Simulation summary

compound; theory; remark; result
reaction Ni(PF3)4(g) + 2 SiH2I2(g) → NiSi2(s) + 4 PF3(g) + 4 HI(g); r2SCAN+rVV10//rev-vdW-DF2; this method missed its lab check, putting depositions too far uphill; "reaction Gibbs energy at 200 °C with all gaseous species at partial pressures of 1 bar 0.22 eV; reaction Gibbs energy at 300 °C with all gaseous species at partial pressures of 1 bar -0.48 eV"
the reaction Ru(PF3)5(g) + 15/2 CH3OH(g) → Ru(s) + 15/2 CO(g) + 5 PH3(g) + 15 HF(g); rev-vdW-DF2; this method missed its lab check, putting depositions too far uphill; reaction Gibbs energy at 400 °C with all gaseous species at partial pressures of 1 bar -0.04 eV